Computed values

boron phosphide (BP), (110) surface slab, approx. thickness 8 Å, As instead of the outermost P by LDA => conduction band minimum below the vacuum level 5.10 eV
CNNb2 (Pmm2), neutral C-on-N antisite, 32-atom supercell, referenced to the pure elements by PBEsol => formation energy 2.37 eV